Q: What does RPBE//r2SCAN+rVV10 give for the removal of one surface atom as SiBr2(g) on bare buckled-dimer Si(100), p(2×2) cell, following bromine adsorption to 5.1 × 10¹⁴ cm⁻² (1.18 nm² cell) (remark: not checked against measurements; an upper bound)?
A: The ΔE_removal at the most favorable site found, with any ligands drawn from the surface is 3.88 eV.